DFT results

TiMoS₂Se₂ in P3m1, No. 156, +1% uniaxial strain along [11-20]; PBE+D3(BJ); calculated band-gap energy 0.00 eV